tetragonal RuNb, uniaxial strain ∥ [110]: +1%; WC; density of states within about 0.2 eV of the Fermi level 1.161 states/eV per atom; mean Fermi velocity 4.639 10⁵ m/s
gold (space group Fm-3m); r²SCAN; density of states within about 0.2 eV of the Fermi level 0.270 states/eV per atom; mean Fermi velocity 14.26 10⁵ m/s; shear modulus (Hill average) 18.34 GPa; Young's modulus (Hill average) 52.92 GPa; elastic constant C11 168.7 GPa; elastic constant C12 147.1 GPa; vs measured: shear modulus 27 GPa (polycrystal, pure, annealed), Young's modulus 80 GPa (fcc, 298 K), C11 194 GPa (single crystal), C12 157 GPa (single crystal, 298 K, adiabatic)
ordered Hf0.5Zr0.5NbSe4, 2D form; PBE; density of states within about 0.2 eV of the Fermi level 0.438 states/eV per atom
Ti3Se4 (space group C2/m); PBEsol; density of states within about 0.2 eV of the Fermi level 0.839 states/eV per atom; largest spin moment on one atom 0.001 μB
MoZrHf2N4 (space group P2/m); PBEsol; density of states within about 0.2 eV of the Fermi level 0.268 states/eV per atom
Sn2In3CuAg2 (space group Pm); WC; density of states within about 0.2 eV of the Fermi level 0.379 states/eV per atom
In3SbSe3Te3 (space group Pm), fixed Bi3SbSe3Te3 cell; LDA; density of states within about 0.2 eV of the Fermi level 0.209 states/eV per atom
MnAu4O4 (space group I-42m), uniaxial strain ∥ [001]: +1.5%; PBE+rVV10L; density of states within about 0.2 eV of the Fermi level 0.403 states/eV per atom; spin polarisation near the Fermi level 62.27 %; largest spin moment on one atom 0.646 μB
VHfO4 (space group I-4m2), initialized in the I-4m2 phase; r2SCAN+rVV10; density of states within about 0.2 eV of the Fermi level 0.559 states/eV per atom; spin polarisation near the Fermi level 100 %; largest spin moment on one atom 1.077 μB
Heusler InAu2Y; PBE; density of states within about 0.2 eV of the Fermi level 0.426 states/eV per atom; mean Fermi velocity 8.307 10⁵ m/s; Drude plasma energy (mean over directions) 6.157 eV; resistivity times mean free path, ρλ (mean over directions) 11.86 10⁻¹⁶ Ω m²
ordered Ga0.8Al0.2As0.4Sb0.6 (space group R3m); r²SCAN (remark: doubtful); density of states within about 0.2 eV of the Fermi level 0.015 states/eV per atom
hexagonal close-packed elemental rhodium; LDA; density of states within about 0.2 eV of the Fermi level 1.714 states/eV per atom
AlCoRuNb (space group P4mm), uniaxial strain ∥ [001]: -1%; PBEsol; density of states within about 0.2 eV of the Fermi level 0.688 states/eV per atom; mean Fermi velocity 2.976 10⁵ m/s; energy relative to the unstrained cell 1.226 meV/atom; uniaxial stress, positive in tension -2.938 GPa
hcp columbium (space group P6_3/mmc); LDA; density of states within about 0.2 eV of the Fermi level 1.413 states/eV per atom; mean Fermi velocity 4.723 10⁵ m/s
ReMoSe4, 2D form; PBE; density of states within about 0.2 eV of the Fermi level 0.473 states/eV per atom
Pb2AuSi2 (space group Aea2); PBE (remark: doubtful); density of states within about 0.2 eV of the Fermi level 0.423 states/eV per atom
L12 Zn3Nb; PBEsol; density of states within about 0.2 eV of the Fermi level 0.340 states/eV per atom; mean Fermi velocity 5.563 10⁵ m/s; shear modulus (Hill average) 81.16 GPa; Young's modulus (Hill average) 204.1 GPa; elastic constant C11 218.3 GPa; elastic constant C12 100.8 GPa
ordered W0.5Mo0.5Co3 (space group P4/mmm); PBE; density of states within about 0.2 eV of the Fermi level 0.677 states/eV per atom; spin polarisation near the Fermi level -16.55 %; largest spin moment on one atom 0.341 μB
molybdenum(IV) oxide (space group P4_2/mnm), fixed VO2 cell; PBE; density of states within about 0.2 eV of the Fermi level 0.551 states/eV per atom
HfTiNb2C2N2 (space group P3m1), +1% uniaxial strain along [11-20]; AM05; density of states within about 0.2 eV of the Fermi level 0.224 states/eV per atom; energy relative to the unstrained cell 1.521 meV/atom; uniaxial stress, positive in tension 4.699 GPa
LaB3C3 (space group R3m); LDA; density of states within about 0.2 eV of the Fermi level 0.221 states/eV per atom
ordered HfSi0.75Ge0.25 (space group Cmmm), fixed Ti4Si3Ge cell; PBE; density of states within about 0.2 eV of the Fermi level 0.329 states/eV per atom
SnTiTe4 (space group P2/m), uniaxial strain ∥ [010]: -2%; PBE; density of states within about 0.2 eV of the Fermi level 0.524 states/eV per atom
Cr2WMoN4 (space group Cm), +1.2% biaxial strain in the (100) plane; RPBE (remark: doubtful: the cells may differ in a second way, such as a distortion that only some of them made, so their differences needn't come from the stated change); density of states within about 0.2 eV of the Fermi level 0.608 states/eV per atom